Computed values

calcium dioxide in #205 by r2SCAN+D4 => E_f -2.2 eV/atom [expt.: CaO2 (CaC2 type, I4/mmm): formation enthalpy -157.5 kcal/mol (298 K)]